GeAl2O4 [Ama2, orthorhombic] by MACE-MPA-0 (machine-learned potential) → E_form -2.6 eV atom⁻¹
titanium niobium carbide (Ti2NbC) [C2/m, monoclinic] by HSE06 hybrid DFT → E_form -0.5 eV atom⁻¹
scandium vanadium boride (ScVB4) [P6/mmm, hexagonal] by DFT (PBEsol) → E_form -0.9 eV atom⁻¹
ScCuOTe [P4/nmm, tetragonal] by LAK (remark: doubtful: it includes the strain energy of another functional's geometry) → E_form -1.8 eV atom⁻¹
Ba3Mg5Ge4 [P-43m] by DFT (PBEsol) → E_form -0.3 eV atom⁻¹
Li2CdSiSe4 [I-4] by DFT (PBEsol) → E_form -0.8 eV atom⁻¹
silver copper titanium selenide (Ag2Cu2TiSe4) [I-42m, tetragonal] by WC (remark: doubtful: it includes the strain energy of another functional's geometry) → E_form -0.4 eV atom⁻¹
intermetallic Ba2MgPd [R3m, rhombohedral] by SCAN → E_form -0.4 eV atom⁻¹